With r²SCAN with half a core hole, we obtain for an O atom (neighbours Ga at 1.94 Å (which has 4 O), Ga at 1.97 Å (5 O), In at 2.04 Å (4 O)) in amorphous In-Ga oxide (In:Ga = 1:1) (defect-free, quenched sample 7, 1 eV broadening, energy scale calibrated to ZnO's measured peak) (remark: not checked against measurements; a learned potential made the glass) a peak cross-section of the O K-edge absorption (1st of 3 peaks) of 0.54 Mb, a peak cross-section of the O K-edge absorption (2nd of 3 peaks) of 0.99 Mb and a peak cross-section of the O K-edge absorption (3rd of 3 peaks) of 0.99 Mb.
Calculations on an O atom (of a hydroxyl; neighbours In at 2.19 Å (which has 5 O), In at 2.31 Å (6 O), In at 2.47 Å (5 O); H at 0.974 Å; 0.97 Å from the defect) at interstitial H (charge +1; as a hydroxyl; nearest metals In at 2.6 Å, In at 2.7 Å, In at 3.1 Å, In at 3.3 Å and In at 3.4 Å) in a-In2O3 (1 eV broadening, energy scale calibrated to ZnO's measured peak) with r²SCAN with half a core hole (remark: not checked against measurements; a learned potential made the glass; includes a lasting rearrangement of the glass) yield a peak cross-section of the O K-edge absorption (1st of 4 peaks) of 0.77 Mb, a peak cross-section of the O K-edge absorption (2nd of 4 peaks) of 0.78 Mb, a peak cross-section of the O K-edge absorption (3rd of 4 peaks) of 1.29 Mb and a peak cross-section of the O K-edge absorption (4th of 4 peaks) of 0.48 Mb.
With LAK with a full core hole on r²SCAN geometries, we obtain for an O atom (neighbours Ga at 1.91 Å (which has 4 O), Ga at 1.94 Å (5 O), Zn at 2.01 Å (4 O)) in In-Ga-Zn oxide (amorphous, 1:3:2 metal atomic ratio) (defect-free, quenched sample 8, 1 eV broadening, energy scale calibrated to ZnO's measured peak) (remark: not checked against measurements; a learned potential made the glass) a peak cross-section of the O K-edge absorption (1st of 4 peaks) of 1.11 Mb, a peak cross-section of the O K-edge absorption (2nd of 4 peaks) of 0.80 Mb, a peak cross-section of the O K-edge absorption (3rd of 4 peaks) of 0.66 Mb and a peak cross-section of the O K-edge absorption (4th of 4 peaks) of 0.33 Mb.
With LAK with a full core hole on r²SCAN geometries, we obtain for an O atom (of a hydroxyl; neighbours Zn at 2.20 Å (which has 5 O), In at 2.25 Å (6 O), In at 2.32 Å (5 O), In at 2.46 Å (6 O); H at 0.975 Å; 0.98 Å from the defect) at interstitial H (charge +1; as a hydroxyl; nearest metals Zn at 2.6 Å, In at 2.6 Å, In at 2.7 Å, In at 2.7 Å and In at 2.8 Å) in amorphous In-Ga-Zn oxide (In:Ga:Zn = 5:1:3) (1 eV broadening, energy scale calibrated to ZnO's measured peak) (remark: not checked against measurements; a learned potential made the glass) a peak cross-section of the O K-edge absorption (1st of 2 peaks) of 1.04 Mb and a peak cross-section of the O K-edge absorption (2nd of 2 peaks) of 1.10 Mb.
With r²SCAN with half a core hole, we obtain for an O atom (neighbours Ga at 1.92 Å (which has 5 O), Zn at 1.94 Å (4 O), Zn at 2.08 Å (5 O), In at 2.36 Å (6 O)) in amorphous InGaZnO4 (cooled at 270 K/ps) (defect-free, quenched sample 7, 1 eV broadening, energy scale calibrated to ZnO's measured peak) (remark: not checked against measurements; a learned potential made the glass) a peak cross-section of the O K-edge absorption (1st of 3 peaks) of 1.14 Mb, a peak cross-section of the O K-edge absorption (2nd of 3 peaks) of 0.85 Mb and a peak cross-section of the O K-edge absorption (3rd of 3 peaks) of 0.87 Mb.
With r²SCAN with a full core hole, we obtain for an O atom (neighbours In at 2.17 Å (which has 6 O), In at 2.19 Å (6 O), In at 2.35 Å (6 O), In at 2.40 Å (5 O); 3.86 Å from the defect) at an O vacancy (charge 0; the missing O was bonded to 4 In; nearest metals In at 1.8 Å, In at 2.0 Å, In at 2.4 Å, In at 2.7 Å and In at 3.6 Å) in In-Ga-Zn oxide (amorphous, 4:1:1 metal atomic ratio) (1 eV broadening, energy scale calibrated to ZnO's measured peak) (remark: not checked against measurements; a learned potential made the glass; it may ionize in a larger cell) a peak cross-section of the O K-edge absorption (1st of 2 peaks) of 1.06 Mb and a peak cross-section of the O K-edge absorption (2nd of 2 peaks) of 0.97 Mb.
Calculations on an O atom (neighbours Ga at 1.83 Å (which has 4 O), Ga at 1.93 Å (5 O), Ga at 1.97 Å (4 O); 3.03 Å from the defect) at an O vacancy (charge 0; the missing O was bonded to 3 Ga; nearest metals Ga at 1.4 Å, Ga at 1.7 Å, Ga at 2.3 Å, Ga at 3.3 Å and Ga at 3.4 Å) in a-Ga2O3 (1 eV broadening, energy scale calibrated to ZnO's measured peak) with r²SCAN with half a core hole (remark: not checked against measurements; a learned potential made the glass; includes a lasting rearrangement of the glass) yield a peak cross-section of the O K-edge absorption (the only peak) of 1.39 Mb.
Calculations on an O atom (neighbours Ga at 1.85 Å (which has 4 O), Ga at 1.87 Å (4 O), Ga at 1.97 Å (5 O)) (the higher in binding energy of 2 such) in amorphous Ga-Zn oxide (Ga:Zn = 2:1) (defect-free, quenched sample 3, 1 eV broadening, energy scale calibrated to ZnO's measured peak) with r²SCAN with a full core hole (remark: not checked against measurements; a learned potential made the glass) yield a peak cross-section of the O K-edge absorption (1st of 2 peaks) of 1.38 Mb and a peak cross-section of the O K-edge absorption (2nd of 2 peaks) of 1.06 Mb.
Calculations on an O atom (neighbours Ga at 1.84 Å (which has 4 O), Zn at 1.91 Å (3 O), Zn at 1.92 Å (4 O); 3.41 Å from the defect) at an O vacancy (charge +2; the missing O was bonded to 1 Ga and 3 Zn; nearest metals Zn at 2.3 Å, Zn at 2.8 Å, Zn at 3.3 Å, Zn at 3.3 Å and Zn at 3.6 Å) in amorphous Ga-Zn-O with Ga:Zn = 1:2 (1 eV broadening, energy scale calibrated to ZnO's measured peak) with r²SCAN with half a core hole (remark: not checked against measurements; a learned potential made the glass; includes a lasting rearrangement of the glass) yield a peak cross-section of the O K-edge absorption (1st of 4 peaks) of 1.47 Mb, a peak cross-section of the O K-edge absorption (2nd of 4 peaks) of 0.88 Mb, a peak cross-section of the O K-edge absorption (3rd of 4 peaks) of 0.56 Mb and a peak cross-section of the O K-edge absorption (4th of 4 peaks) of 0.62 Mb.
Calculations on an O atom (neighbours In at 2.05 Å (which has 5 O), In at 2.09 Å (5 O), In at 2.21 Å (6 O)) in amorphous In-Zn-O with In:Zn = 1:1 (defect-free, quenched sample 7, 1 eV broadening, energy scale calibrated to ZnO's measured peak) with LAK with a full core hole on r²SCAN geometries (remark: not checked against measurements; a learned potential made the glass) yield a peak cross-section of the O K-edge absorption (1st of 4 peaks) of 0.78 Mb, a peak cross-section of the O K-edge absorption (2nd of 4 peaks) of 0.66 Mb, a peak cross-section of the O K-edge absorption (3rd of 4 peaks) of 0.59 Mb and a peak cross-section of the O K-edge absorption (4th of 4 peaks) of 0.42 Mb.
With r²SCAN with a full core hole, we obtain for an O atom (neighbours Ga at 1.90 Å (which has 4 O), Ga at 1.93 Å (4 O), Ga at 1.97 Å (4 O); 1.5 Å from the defect) at an O vacancy (charge +2; the missing O was bonded to 3 Ga; nearest metals Ga at 1.4 Å, Ga at 2.2 Å, Ga at 2.4 Å, Ga at 3.4 Å and Ga at 3.5 Å) in amorphous In-Ga-O with In:Ga = 1:5 (1 eV broadening, energy scale calibrated to ZnO's measured peak) (remark: not checked against measurements; a learned potential made the glass; the structure isn't a minimum in HSE06; includes a lasting rearrangement of the glass) a peak cross-section of the O K-edge absorption (1st of 3 peaks) of 1.33 Mb, a peak cross-section of the O K-edge absorption (2nd of 3 peaks) of 0.90 Mb and a peak cross-section of the O K-edge absorption (3rd of 3 peaks) of 0.38 Mb.
Calculations on an O atom (of a hydroxyl; neighbours Ga at 1.87 Å (which has 4 O), Ga at 1.89 Å (5 O); H at 1.016 Å; 1.02 Å from the defect) at interstitial H (charge +1; as a hydroxyl; nearest metals Ga at 2.3 Å, Ga at 2.6 Å, In at 2.7 Å, Ga at 2.8 Å and In at 3.0 Å) in In-Ga-Zn oxide (amorphous, 1:2:1 metal atomic ratio) (1 eV broadening, energy scale calibrated to ZnO's measured peak) with r²SCAN with half a core hole (remark: not checked against measurements; a learned potential made the glass) yield a peak cross-section of the O K-edge absorption (1st of 3 peaks) of 1.34 Mb, a peak cross-section of the O K-edge absorption (2nd of 3 peaks) of 1.43 Mb and a peak cross-section of the O K-edge absorption (3rd of 3 peaks) of 0.48 Mb.